{"formula": "(11-20)-oriented trigonal MgZn3Se3Te surface", "sg": "No. 156", "case": "4.1 Å film", "xc": "HSE", "theoretical VBM–CBM gap [eV]": 3.7}
{"formula": "Ag5Cu", "sg": "Cm", "case": "(010) surface, 5.6 Å film", "xc": "HSE", "theoretical VBM–CBM gap [eV]": 0.0}
{"formula": "SrZrAs2O8", "sg": "C2/m", "xc": "PBE0-1/3", "theoretical VBM–CBM gap [eV]": 7.2}
{"formula": "Ta4WC5", "case": "(100) film, about 14 Å thick ({211} on the underlying cubic axes), with Nb for the outermost Ta", "xc": "HSE", "theoretical VBM–CBM gap [eV]": 0.0}
{"formula": "monoclinic Ca3PdZn8", "sg": "No. 12", "xc": "GGA-PBEsol", "remark": "doubtful: it relaxed to a cell whose proportions differ from the given one's by over 8%", "theoretical VBM–CBM gap [eV]": 0.0}
{"formula": "(001)-oriented orthorhombic Au5Ag6Ga surface", "sg": "No. 71", "case": "6.0 Å film", "xc": "r²SCAN", "theoretical VBM–CBM gap [eV]": 0.0}
{"formula": "orthorhombic CsSr2SbO5", "sg": "No. 71", "xc": "HSE12", "theoretical VBM–CBM gap [eV]": 4.7}
{"formula": "orthorhombic TlOCl", "sg": "No. 59", "case": "freestanding sheet, 2 layers", "xc": "vdW-DF3-opt2", "theoretical VBM–CBM gap [eV]": 1.0}
{"formula": "(110)-oriented monoclinic Sc4Ni2GaGe4 surface", "sg": "No. 12", "case": "11.4 Å film", "xc": "HSE12s", "theoretical VBM–CBM gap [eV]": 0.0}
{"formula": "(11-20)-oriented rhombohedral KAsF6 surface", "sg": "No. 166", "case": "11.2 Å film", "xc": "HISS", "theoretical VBM–CBM gap [eV]": 9.4}
{"formula": "(100)-oriented monoclinic Mg3MoN4 surface", "sg": "No. 12", "case": "9.0 Å film", "xc": "HISS", "theoretical VBM–CBM gap [eV]": 4.0}
{"formula": "perovskite CsCaH3", "sg": "No. 221", "xc": "HSE", "theoretical VBM–CBM gap [eV]": 4.3}